Calculated properties

rutile germanium(IV) oxide, substitutional N on the O site, 1 in 16 / SevenNet-0 (machine-learned potential) / substitutional energy 4.75 eV
rock salt cadmium monoxide, (001)-oriented surface, 14.1 Å film / r2SCAN / electron affinity (EA) 4.74 eV
wurtzite gallium(III) antimonide, (11-20)-oriented surface, 10.8 Å film / PBEsol+D3 / electron affinity (EA) 3.71 eV [observed: GaSb (F-43m): electron affinity = 4.06 eV (approximate value)]
tetragonal Fe2CoNi in #123, (110)-oriented surface, 4.1 Å film / PBEsol / mean nearest-neighbour (NN) spacing 2.346 Å / z_max − z_min of the slab's atomic positions 2.169 Å / closest atom–atom distance 2.338 Å
tetragonal Hf4N3 in #139, (100)-oriented surface, 11.2 Å film / r2SCAN+D3(BJ) / surface formation energy 2.01 J m-2
trigonal Mg2CdPAs in #156, substitutional Al on the Cd site, 1 in 6 / PBE / theoretical largest eigenvalue gap in the neighborhood of the Fermi level 0.586 eV / theoretical E_gap (HOMO-LUMO) 0.000 eV
rhombohedral Cs4Au7Sn2 in #166, substitutional Li on the Au site (6-fold site), 1 in 14 / PBEsol / substitutional energy -0.04 eV
orthorhombic zirconium titanate in #26, (110)-oriented surface, 3.6 Å film / PBE / surface formation energy 0.35 J m-2
tetragonal LuRu2Si2 in #139, substitutional In on the Si site, 1 in 10 / optB88-vdW / density of states within about 0.4 eV of the Fermi energy 0.507 states/eV per atom
trigonal TiSnS2Se2 in #156, neutral antisite S on the Sn sublattice, 24-atom cell, from the pure elements / vdW-DF (remark: doubtful: it includes the strain energy of another functional's geometry) / defect formation enthalpy ΔHf 1.40 eV
cubic LiLa3Ag4 in #229 / PW91 (remark: doubtful: the cell and its end members may not have kept one structure) / LiAg–LaAg mixing energy (Pm-3m endmembers as reference) 73.48 meV atom⁻¹
triclinic Sb4Se3Te3 in #2, neutral vacancy on the Sb sublattice (next to 2 Se and 4 Te), 30-atom cell, from the pure elements / r2SCAN+D3(BJ) (remark: doubtful: it includes the strain energy of another functional's geometry) / defect formation enthalpy ΔHf 1.19 eV
In3Ga3Se2Te4 in Cm / HSE06@PBE / theoretical smallest direct gap 1.152 eV
alpha-MoB2 in P6/mmm, (11-20) surface, 6.0 Å film / SevenNet-0 (machine-learned potential) / surface formation energy 1.26 J m-2
tetragonal Ge2CO2 in #119 / PBE+D3(BJ) / static dielectric constant κ 9.1
tetragonal Li2ClF in #123, (110)-oriented surface, 21.2 Å film / AM05 / ionization energy 7.28 eV
RuCuAl4 in I422 / PET-OMAD-S (machine-learned potential) / G_VRH 29.71 GPa / Young's modulus E in the Hill approximation 80.96 GPa / single-crystal elastic constant C11 134.2 GPa / single-crystal elastic constant C12 125.2 GPa / single-crystal elastic constant C13 49.98 GPa / single-crystal elastic constant C33 169.2 GPa
tetragonal Nb3B2 in #127, substitutional W on the Nb site (6-fold site), 1 in 18 / PBE / density of states within about 0.4 eV of the Fermi energy 0.304 states/eV per atom
rhombohedral In3GaP4 in #160 / PBEsol / lattice parameter a 4.081 Å / lattice parameter c 40.08 Å / mass per unit volume 4.636 g/cm³ / mean nearest-neighbour (NN) spacing 2.471 Å / closest atom–atom distance 2.354 Å
Ir2P in Fm-3m, (111) surface, 12.9 Å film / PBE / surface formation energy 1.86 J m-2
B1 calcium monosulfide, (110)-oriented surface, 10.0 Å film / WC / theoretical smallest direct gap 1.877 eV [observed: bulk CaS (Fm-3m): smallest direct gap = 5.3 eV]
IrNi7Ge2Si6 in Pm, neutral Si interstitial, 32-atom cell / PBE / maximum host-atom displacement 1.835 Å
W2S3Se in Pm, sheet, 2 layers / r2SCAN+D3(BJ) / direction-averaged hole mass mh (harmonic mean) 1.013 m_e
rhombohedral zinc silicon nitride in #160, substitutional B on the Si site, 25% B / mBJ (remark: doubtful) / net spin magnetic moment per cell 1 μ_B